WC predicts that Al2AsSb (R3m) has a hole effective mass m_h* harmonically averaged over directions of 0.194 m_0, a Hill shear modulus of 33.50 GPa, a Hill-averaged Young's modulus of 85.00 GPa, an elastic stiffness c11 of 110.5 GPa and an elastic stiffness c12 of 37.86 GPa.